When a freestanding (-111)-oriented monoclinic HfO2 (P21/c) thin film with a thickness of 8 cation layers (with 4 × (O replaced by 2 F) on each face per 44 Å² cell) is calculated with r2SCAN+rVV10 (remark: not checked against measurements), the change in ionization potential relative to the bare film (from the bulk VBM, averaged over both surfaces) is 2.39 eV. We ran r2SCAN+rVV10 on a vacuum-separated Hf0.5Zr0.5O2 (100) slab containing 8 cation planes and constructed from the tetragonal structure (space group P42/nmc) (indexed on a 3.6 × 3.6 × 5.2 Å cell, Hf and Zr in alternate planes, with 4 H2O taken up on each face per 37 Å² cell) (remark: not checked against measurements; the bare film is only metastable; it may have no barrier to the lower form; some molecules are loosely bound and turn easily; sensitive to the arrangement of H; only metastable) and found that its change in ionization potential relative to the bare film (from the bulk VBM, averaged over both surfaces) is 0.14 eV. When a free-standing (101) film of 6 cation layers cut from polar orthorhombic (Pca21) ZrO2 (polar axis c, with 3 H2O taken up on each face and 1 × (H⁺ taken off on the positive face and H⁺ added on the negative face) per 37 Å² cell) is calculated with r2SCAN+rVV10 (remark: not checked against measurements; the bare film is only metastable; sensitive to the arrangement of H), the change in ionization potential relative to the bare film (from the bulk VBM, averaged over both surfaces) is -0.96 eV.